r²SCAN+rVV10 run on amorphous-phase La2Si2O7, one Kr atom, at one cell's lowest site, centred 1.35 Å from the nearest atom of the undisturbed glass, closest contact Kr to O 3.02 Å, at rest (remark: a learned potential made the glass; bonds of the glass change; counted from a lower form of the glass) finished: Bader charge of Kr = 0.00 e, largest displacement of an atom of the glass = 2.50 Å, strain energy of the glass = 0.35 eV